DFT results

Crystal	System	Theory	Remark	Result
bare TiN(100) surface	bis(acetylacetonato)dioxomolybdenum adsorbed, 1.78 nm² cell, gas at 10 Pa	transition-state theory on rev-vdW-DF2//r²SCAN+rVV10	not checked against measurements; crowded by its periodic images; the adsorbed molecule has a nearly broken bond	log10 θ_mol,eq (fractional, non-reactive) at 250 °C 0.0
W(110) (clean surface)	bis(diethylamino)silane adsorbed on a full inhibitor layer of aniline (bound by aniline → C6H6N* + ½ H2; 2.7 per nm²), less one molecule per cell,, 1.48 nm² cell	transition-state theory on optB88-vdW//r²SCAN+rVV10	not checked against measurements; with estimated vibrations	Arrhenius activation energy of molecular desorption at 250 °C 2.05 eV; base-10 logarithm of the rate constant for desorption of the intact molecule in s⁻¹ at 150 °C -3.9; base-10 logarithm of the rate constant for desorption of the intact molecule in s⁻¹ at 250 °C 0.8; base-10 logarithm of the rate constant for desorption of the intact molecule in s⁻¹ at 350 °C 3.9
bare Ru(0001) versus amorphous Ta2O5 with 4.7 OH per nm²	initial uptake of (1-ethyl-1,4-cyclohexadiene)(ethylbenzene)ruthenium with no inhibitor, precursor at 10 Pa	transition-state theory on optB88-vdW//r²SCAN+rVV10 (no better than guessing on published processes)	r2SCAN+rVV10 missed its lab check on sticking probabilities; first steps on ideal surfaces, not a film's selectivity; one patch of a glass that a learned potential made; the limits are for a further step that takes 1 s or no time; the slab has a lower form; this approach missed its lab check on selectivity; uptake on Ru(0001) may be too high; uptake on Ta2O5 is rough	upper limit of the common logarithm of the uptake rate on Ru(0001) divided by that on Ta2O5, 250 °C 6.3; upper limit of the common logarithm of the uptake rate on Ru(0001) divided by that on Ta2O5, 350 °C 6.1
Ru(0001) (clean surface)	bis(cyclopentadienyl)dimethylhafnium adsorbed on a full inhibitor layer of acetic acid (bound by AcOH → C2H3O2* + ½ H2; 7.6 per nm²), less one molecule per cell,, 1.57 nm² cell, gas at 10 Pa	transition-state theory on rev-vdW-DF2//r²SCAN+rVV10	not checked against measurements; with estimated vibrations	log10 θ_mol,eq (fractional, non-reactive) at 250 °C -10.8
Cu(111) (clean surface)	reaction Ir(MeCp)(chd) → C12H14Ir* + H* (by C-H scission; Ir(MeCp)(chd) = (1,3-cyclohexadiene)(methylcyclopentadienyl)iridium), 0.88 nm² cell	optB88-vdW//r²SCAN+rVV10	not checked against measurements	energy of the adsorbed products relative to the separated reactants, with surface annealing -0.42 eV
β-Si3N4(0001) with 6.0 OH and 6.0 NH per nm², carrying the product of Mo(cht)(CO)3 → Mo(cht)(CO)2* + CO	reaction Mo(cht)(CO)2* + H2 → MoH(CO)2(cht·H)*, 1.50 nm² cell, gas at 10 Pa	transition-state theory on optB88-vdW//r²SCAN+rVV10	not checked against measurements; an approximate top, which may be no true saddle; the precursor's own reaction is doubtful; the slab has a lower form; with estimated vibrations	log10 of the forward rate constant from the adsorbed state (s⁻¹) at 250 °C -2.3
a-SiO2 with a surface OH coverage of 4.1 per nm²	RuO4 adsorbed on a full inhibitor layer of (dimethylamino)dimethyl(octyl)silane (bound by SiMe2(nOct)(NMe2) + H* → SiC10H23* + C2H7N; 2.8 per nm²), 1.45 nm² cell	r²SCAN+rVV10	not checked against measurements; one patch of a glass that a learned potential made; the slab has a lower form	energy change on adsorption of the intact molecule (negative if bound) -0.66 eV
hydroxylated m-ZrO2(-111) surface (4.5 bridging OH/nm²)	reaction O-H* + Ru(cymene)(chd) → O-Ru(chd)(cymene·H)* (Ru(cymene)(chd) = (1,3-cyclohexadiene)(p-cymene)ruthenium), 1.33 nm² cell, gas at 10 Pa	transition-state theory on r²SCAN+rVV10	this method missed its lab check on sticking probabilities; a lower path may exist; with estimated vibrations	lg(A/s⁻¹) for the forward reaction of the adsorbed reactant, T = 250 °C 13.3; log10 of the forward rate constant from the adsorbed state (s⁻¹) at 250 °C -2.6
hydroxyl-covered (-111) face of monoclinic-phase HfO2 with 2.3 singly coordinated and 2.3 bridging OH species per nm²	reaction O-H* + Ru(EtCp)2 → O-Ru(EtCp)* + EtCpH (Ru(EtCp)2 = bis(ethylcyclopentadienyl)ruthenium) at a full inhibitor layer of (dimethylamino)trimethylsilane (bound by SiMe3(NMe2) + H* → SiC3H9* + C2H7N; 3.1 per nm²), 1.31 nm² cell	HSE06-D3(BJ)//r²SCAN+rVV10	not checked against measurements; from a constrained structure, not a true saddle	ΔETS (vs. separated reactants) 5.78 eV; ΔETS, inhibited minus uninhibited surface, each at its best site 4.81 eV
H-terminated Si0.5Ge0.5(100)-(2×1) (one H per dimer atom)	reaction Si-H* + B2H6 → Si-B2H5* + H2, 1.22 nm² cell, gas at 10 Pa	transition-state theory on ωB97M-V//r²SCAN+rVV10	r2SCAN+rVV10 missed its lab check on sticking probabilities; an approximate top, which may be no true saddle; one random arrangement of the alloy; with estimated vibrations	log10 of the net turnover frequency in s⁻¹ at 150 °C, neglecting competing reactions -17.9; log10 of the net turnover frequency in s⁻¹ at 250 °C, neglecting competing reactions -14.1; log10 of the net turnover frequency in s⁻¹ at 350 °C, neglecting competing reactions -11.4; log10 of the net turnover frequency in s⁻¹ at 450 °C, neglecting competing reactions -9.5
amorphous MoO3 with 4.1 OH per nm² (a model of molybdenum's native oxide)	reaction O-[C3H9Si]* + MoCl5 → O-MoCl4* + [C3H9Si]Cl at a full inhibitor layer of (dimethylamino)trimethylsilane (bound by SiMe3(NMe2) + H* → SiC3H9* + C2H7N; 2.7 per nm²), less one molecule per cell,, 1.46 nm² cell	r²SCAN+rVV10	not checked against measurements; a product has no bond to the surface, and might desorb; a surface atom is drawn up, over an unknown barrier; its electronic state is in doubt; may be too low, as electrons probably enter the slab's coarsely sampled conduction band; one patch of a glass that a learned potential made; other bonds change too	reaction energy with the products still adsorbed, referenced to the separated reactants -0.01 eV; ΔE_rxn (separated reactants → separated products) 0.45 eV
a-Al2O3 with a surface OH coverage of 7.2 per nm²	reaction O-H* + InMe3 → O-InMe2* + CH4 (InMe3 = trimethylindium) at a full inhibitor layer of aniline (bound by aniline + OH* → C6H6N* + H2O; 4.5 per nm²), 1.11 nm² cell, gas at 10 Pa	transition-state theory on r²SCAN+rVV10	not checked against measurements; one patch of a glass that a learned potential made; the slab has a lower form; with estimated vibrations	log10 of the net turnover frequency in s⁻¹ at 150 °C, neglecting competing reactions -14.1; log10 of the net turnover frequency in s⁻¹ at 250 °C, neglecting competing reactions -12.1; log10 of the net turnover frequency in s⁻¹ at 350 °C, neglecting competing reactions -10.6
bare c-TaN(100) (distorted)	reaction RuCpEt(CO)2 → C9H9O2Ru* + H* (by C-H scission, on the surface's metal atoms; RuCpEt(CO)2 = dicarbonyl(cyclopentadienyl)(ethyl)ruthenium), 1.54 nm² cell	optB88-vdW//r²SCAN+rVV10	r2SCAN+rVV10 missed its lab check on barriers; a structure isn't fully relaxed; its electronic state is in doubt; the ideal slab's distortion is peculiar to this cell	ΔE‡ (from the adsorbed state) 1.38 eV; ΔETS (vs. separated reactants) -1.28 eV
bare Rh(111)	reaction [C4H9S]* + Hf(NMe2)4 → NMe2* + [C4H9S]Hf(NMe2)3 (Hf(NMe2)4 = tetrakis(dimethylamido)hafnium) at a full inhibitor layer of butanethiol (bound by BuSH → C4H9S* + ½ H2; 7.0 per nm²), 0.99 nm² cell, gas at 10 Pa	transition-state theory on r²SCAN+rVV10	not checked against measurements; a surface atom is drawn up, over an unknown barrier; an inhibitor lifts off the surface, over an unknown barrier; from a constrained structure, not a true saddle; r2SCAN+rVV10's magnetism here may be an artefact; with estimated vibrations	Ea(from adsorbed state, 250 °C) in the Arrhenius rate law 3.70 eV; lg(A/s⁻¹) for the forward reaction of the adsorbed reactant, T = 250 °C 8.5; log10 of the forward rate constant from the adsorbed state (s⁻¹) at 250 °C -27.2; log10 of the reaction probability per impingement at T = 250 °C -42.2
Si(100)-(2×1), with one NH2 and one H on each dimer, and every NH2 on the same side of the row	reaction Si-H* + Ru(tmm)(CO)3 → Si-Ru(CO)3(tmm·H)* (Ru(tmm)(CO)3 = tricarbonyl(trimethylenemethane)ruthenium), 1.18 nm² cell	optB88-vdW//r²SCAN+rVV10	not checked against measurements	reaction energy with the products still adsorbed, referenced to the separated reactants -0.62 eV
bare Mo(110) versus dried amorphous SiO2, with strained, exposed Si and 1.4 free OH per nm²	initial uptake of bis(ethylbenzene)molybdenum with no inhibitor, precursor at 10 Pa	transition-state theory on r²SCAN+rVV10 (no better than guessing on published processes)	this method missed its lab check on sticking probabilities; first steps on ideal surfaces, not a film's selectivity; one patch of a glass that a learned potential made; the slab has a lower form; this approach missed its lab check on selectivity; uptake on Mo(110) may be too high; uptake on dried SiO2 may be too low	log10 of the uptake rate on Mo(110) over that on dried SiO2 (150 °C) 8.1; log10 of the uptake rate on Mo(110) over that on dried SiO2 (250 °C) 7.5; log10 of the uptake rate on Mo(110) over that on dried SiO2 (350 °C) 7.1